DFT results

rVV10 run on 1T-Lu2CCl2 in P-3m1 finished: stiffness matrix element C33 = 50.46 GPa, stiffness matrix element C44 = 9.61 GPa, ν_H = 0.260
MACE-MPA-0 (machine-learned potential) run on ScHfIrCo in F-43m, +2% biaxial strain in the (110) plane, other dimensions held finished: E_strain = 14.04 meV per atom, average in-plane stress (tensile positive) = 6.521 GPa
r2SCAN meta-GGA run on rhombohedral vanadium sesquioxide, [0001]–[11-20] shear strain: +2.25% finished: near-Fermi-level density of states (DOS, window half-width ≈ 0.2 eV) = 0.502 states/eV per atom, electron spin polarization in an energy window around E_F = 100 %, maximum atom-resolved spin moment = 1.905 Bohr magnetons, E_strain = 1.269 meV per atom, tangential stress = 1.890 GPa; vs experiment: unstrained V2O3 (R-3c): ordered moment = 1.2 μB (for V)
r2SCAN meta-GGA run on CdHg3MgTe5 in R3m, at 6 GPa finished: mean atomic volume = 31.3 Å³/atom
HSE06 hybrid DFT run on InTlSe in C2/m (remark: doubtful: it includes the strain energy of another functional's geometry) finished: E_f = -0.38 eV/atom
r2SCAN meta-GGA run on ZrAl2BaO6 in R32, at 6 GPa finished: calculated energy band gap = 3.48 eV
DFT (PBEsol) run on nickel digermanide in C2/m, uniaxially strained by +3% along [100] finished: mean atomic volume = 14.9 Å³/atom
HSE06+D3(BJ) run on C6H6N2OSe2 in P21, on the lattice of C6H6N2OS2 finished: calculated smallest direct gap = 1.902 eV, hole effective mass (harmonic mean over directions) = 1.870 m₀